DFT results

| Compound | System | Method | Remark | Isotropic ²⁷Al hyperfine coupling a [MHz] | Axial ²⁷Al hyperfine coupling b (A∥ = a + 2b) [MHz] |
|---|---|---|---|---|---|
| 2H-aluminum nitride | (C_N–C_N) defect complex, charge -1, spin 1/2, about Cs symmetry, nucleus: Al with 2 N at 1.89 Å and 2 C at 1.94 to 1.97 Å, 1.97 Å from the atom with the most spin | PBEsol on HSE06 geometries | the isotropic part lacks core polarization | -29.7 | 12.1 |